First-principles data

O15 Sb1 Sr5 Ta3 (P3m1) was studied in r²SCAN (remark: doubtful: the cell and its end members may not have kept one structure), where its ΔH_mix relative to Sr₅Ta₄O₁₅ (P-3m1) and Sr₅Sb₄O₁₅ (P-3m1) equals -1.126 meV per atom.